Calculated properties

* Sn₃YSb₄ (space group No. 221): vdW-DF2 (remark: doubtful: the cell and its end members may not have kept one structure) mixing enthalpy with respect to Fm-3m SnSb and Fm-3m YSb 65.64 meV atom⁻¹